1. first transition state in the aqueous cleavage of the P-O bond of PO(OH)2-OSi(OH)3 (a cluster model of phosphosilicate glass) by acid hydrolysis with H3O⁺, 3 further explicit waters, etchant at 1 mol/L, associative path; at this point: P-O forms and H transfer: B3LYP-D4/C-PCM P–O(leaving group) distance 1.570 angstrom, imaginary frequency (absolute value) 316 cm⁻¹, forming P–O bond distance 1.865 angstrom, attack angle relative to the bond to the leaving group 87 degrees
2. gaseous POBr3⁺, doublet, cation of: tribromooxophosphorus: ωB97X-D3(BJ) internuclear separation R(P–O) 1.542 angstrom, shortest P–Br bond length (central atom to ligand) 2.096 angstrom, longest center-to-ligand P–Br distance 2.129 angstrom, smallest Br–P–Br bond angle 110 degrees, maximum Br-P-Br angle 113 degrees, smallest bromine–phosphorus–oxygen angle 91 degrees
3. gaseous POI⁻, doublet, anion of: iodooxophosphorus: ωB97X-D3(BJ) internuclear separation R(P–O) 1.504 angstrom, internuclear separation R(P–I) 2.677 angstrom, I–P–O angle 108 degrees
4. transition state in the aqueous cleavage of the P-O bond of [PH(O)(OH)-OPH(O)2]⁻ by water, 3 further explicit waters, in pure water, direct path with no adduct; at this point: P-O forms, P-O breaks and H transfer: B3LYP-D4/C-PCM P–O(leaving group) distance 2.162 angstrom, imaginary frequency (absolute value) 214 cm⁻¹, forming P–O bond distance 1.935 angstrom, attack angle relative to the bond to the leaving group 162 degrees